Computed values

Task: estimate the rev-vdW-DF2 result for the band of the Ga-O stretch of O bonded to Ga and Si (mixed with the Si-O stretch of O bonded to Ga and Si; one mode per cell) at the reacting site before the step O-SiH3* + H2O → O-SiH2(OH)* + H2 (earlier: SiH3(NiPr2) binds at O-H and loses NiPr2 as HNiPr2) on a-InGaZnO$_{4}$ with 6.9 surface OH sites per nm² (1.2 nm² per periodic cell) (remark: not checked against measurements; one small patch, and a learned potential made the glass).
Answer: infrared intensity per cell for polarization perpendicular to the surface 5.6 km/mol

Q: What does PBEsol give for the band of the antisymmetric C-H stretch of CH3 bonded to C (3 modes per cell) at the reacting site after the step O-H* + GaEt3 → O-GaEt2* + C2H6 on hydroxylated monoclinic HfO2(-111), with 2.3 terminal OH and 2.3 bridging OH per nm² (1.3 nm² cell) (remark: not checked against measurements; the product may have lower forms; rough, from few k-points)?
A: The I$_{IR}$ per cell (in-plane, x + y) is 63 km/mol.

Task: estimate the PBEsol result for the band of the bend of OH bonded to Si (the higher in wavenumber of 2 such; one mode per cell) at the reacting site after the step O-HfBr3* + H2O → O-HfBr2(OH)* + HBr (earlier: HfBr4 binds at O-H and loses Br as HBr) on hydroxylated (101) face of α-cristobalite SiO$_{2}$ with 4.9 OH nm⁻² present as single silanols (1.6 nm² per periodic cell) (remark: not checked against measurements; the product may have lower forms; rough, from few k-points).
Answer: I$_{IR}$ per cell (in-plane, x + y) 82 km/mol

Task: estimate the rev-vdW-DF2 result for the band of the bend of SiH bonded to two Ge and Si (the lower in wavenumber of 2 such; one mode per cell) at the reacting site after the step BH3(g) → BH2* + H* (at the two atoms of one dimer (bare Si and bare Si)) on clean Si$_{0.25}$Ge$_{0.75}$(001) (2 × 1) (2.5 nm² per periodic cell) (remark: not checked against measurements; the product may have lower forms).
Answer: infrared intensity per cell for polarization perpendicular to the surface 0.2 km/mol